| Formula | System | Functional | Remark | Result |
|---|---|---|---|---|
| aqueous cleavage of the Si-Ge bond of Si(OSiH3)3-GeH3 (a cluster model of SiGe under its native oxide) by HF | associative pathway, 3 additional explicit waters, etchant concentration 1 mol/L | PBE0-D3(BJ)/SMD//B3LYP-D4 | this method missed its lab check; the change with temperature is unreliable; ωB97M-V's barriers for Ge and SiGe are far above those from measured etch rates | log10 k (Eyring, per bond, k in s⁻¹, 80 °C, 1 M etchant) -1.0 |
| OH-terminated wz-CoO(0001), 5.7 bridge-bonded OH per nm², a model for cobalt's native oxide | reaction O-H* + Ru(tmm)(CO)3 → O-Ru(CO)3(tmm·H)* (Ru(tmm)(CO)3 = tricarbonyl(trimethylenemethane)ruthenium) at a full inhibitor layer of acetylacetone (enol) (bound by Hacac + OH* → C5H7O2* + H2O; 2.8 per nm²), 1.40 nm² surface unit cell, gas-phase pressure of 10 Pa | transition-state theory on r2SCAN+rVV10 | not checked against measurements; from a constrained structure, not a true saddle; other bonds change too; with estimated vibrations | E_a(from adsorbed state, 250 °C) in the Arrhenius rate law 2.31 eV; log₁₀ of the Arrhenius prefactor for the surface reaction starting from the adsorbed state, in s⁻¹, at 250 °C 12.9; log10 k_fwd (k_fwd in s⁻¹, adsorbed reactant) at 250 °C -9.4; log10 of the reverse rate constant in s⁻¹ at 250 °C -5.5; lg of the reactive collision probability at the surface at 250 °C -22.3 |
| dissociative electron attachment to gas-phase PtBr(CO)2 yielding Pt(CO)2⁻ + Br | - | PBE0-D3(BJ)//ωB97X-D3(BJ) | not checked against measurements | thermodynamic threshold energy at 0 K 0.67 eV |
| HF-treated amorphous Al2O3 (bare before treatment, 9.9 HF/nm² adsorbed) | 1.11 nm² slab cell | RPBE//r2SCAN+rVV10 | a rebuilt layer, which a real surface needn't reach; one patch of a glass that a learned potential made; the slab may be too thin | change in the vacuum level from the unmodified surface, with potentials aligned deep in the slab 0.12 eV |
| organosilicate glass (SiCOH) with two methyl groups to three Si (modelled as Si27C18O45H54) | one Kr atom, at one cell's bottleneck, centred 1.93 Å from the nearest atom of the undisturbed glass, closest contact Kr to H 2.76 Å | PBE0-D3(BJ) on r2SCAN+rVV10 geometries | not checked against measurements; the glass is a bond-switching model | permeation barrier (highest point on the lowest-barrier path through the glass, relative to the free gas) 0.06 eV; diffusion energy barrier ΔE_diff (top of the easiest pathway through the glass, with the lowest-energy site as zero) 0.31 eV |
| one Al atom on free-standing pristine monolayer 1H-MoS2 | where it lands, in a periodic sheet of 81 atoms | HSE06+rVV10 on r2SCAN+rVV10 geometries | the spin state depends on the k-mesh | top filled electronic level, measured from the vacuum level on the side where the atom sits -4.38 eV; LUMO energy relative to the vacuum level on the atom's side -4.08 eV |
| dissociation step C2(a) → 2 C(a) on CoSi2(110) with an outermost layer of Co and Si atoms | - | harmonic transition-state theory on RPBE//rev-vdW-DF2 | the surface itself rearranges | log₁₀ of the forward rate constant k_f (s⁻¹) at 200 °C -4.5; log₁₀ of the forward rate constant k_f (s⁻¹) at 300 °C -1.5; log₁₀ of the forward rate constant k_f (s⁻¹) at 400 °C 0.7; log10(k_rev/s⁻¹) at 300 °C, per site at unit coverages 3.6 |
| MeOH adsorbed on bare Al(111) | coverage 0.91 per nm², intact | RPBE | the same calculation in r2SCAN+rVV10 missed its lab check | energy of adsorption, negative when adsorption is favorable -0.11 eV |
| first transition state in the aqueous cleavage of the Si-N bond of Si(OSiH3)2(NH2)-NHSiH3 (a cluster model of silicon oxynitride) by water (helped by H3PO4) | 3 further explicit waters, etchant at 1 mol/L, associative path; at this point: Si-O forms | B3LYP-D4/C-PCM | - | Si–N distance to the leaving group 1.687 Å; absolute value of the imaginary frequency 80 cm^-1; r(Si–O, forming) 2.448 Å; forming bond–leaving group bond angle 80 deg |
| Ce-substituted Pca2₁ ZrO2, 6.25% of cation sites | film orientation (001), biaxial strain -1%, alloy model: one Zr30Ce2O64 SQS, domain state: single, tensor axes: 1 = long axis, 3 = P direction from the fluorite reference | r2SCAN | not checked against measurements | effective piezoelectric coefficient d33,f of a clamped film along the film normal -3.15 pm/V |
| H/Ge(100)-(2×1) with H-Ge-Ge-H dimers | etch step (*Ge)2(*GeH)GeF + H2O(g) → (*Ge)2GeF(OH) + *GeH2 (H2O breaking the Ge-Ge dimer bond), A_cell = 1.28 nm² | r2SCAN+rVV10 | - | zero-point vibrational energy (ZPVE) correction to the barrier height from the adsorbed state -0.02 eV; ZPE correction to the transition-state energy relative to the separated reactants 0.05 eV; ΔZPE for reactant adsorption 0.07 eV; vibrational zero-point correction to the product energy with respect to the infinitely separated reactants -0.02 eV |
| gas-phase protolysis Rh(cod)Cp + HCl → Rh(cod)Cl + CpH | cod: 1,5-cyclooctadiene | ωB97X-D3(BJ) | - | reaction entropy change ΔS at 298 K and a pressure of 1 bar 41.9 J/(mol K); ΔZPVE from reactants to products 8.0 kJ/mol |